Simulation summary

With DFT (LDA), we obtain for CaSnSe$_2$ [R-3m] an average volume per atom of 25.8 Å³/atom.
Calculations on CuNiO2 [C2/m] (-0.5% biaxial strain in the (001) plane) with r2SCAN+rVV10 (remark: doubtful) yield a largest single-site spin moment (m$_{max}$) of 1.546 Bohr magnetons, a total energy per atom referenced to zero strain of 0.443 meV per atom and an average of the two in-plane principal stresses (tension taken as positive) of -1.504 GPa.
With hybrid DFT (HSE06), we obtain for L12 TaRh$_3$ (sheared by +4.5% between the [110] and [001] axes) a calculated band-gap energy of 0.00 eV.
With DFT (PBEsol), we obtain for BaCuZn$_2$ [R3m] a lowest zone-center optical phonon frequency (negative if imaginary) of 52.70 1/cm, a basal-plane ρ$_e$-ph at 300 K of 24.02 μΩ cm, a phonon-limited resistivity along the c axis at 300 K of 73.15 μΩ cm, an electron-phonon coupling constant λ of 0.694 and an average distance an electron travels between collisions at 300 K of 4.552 nm.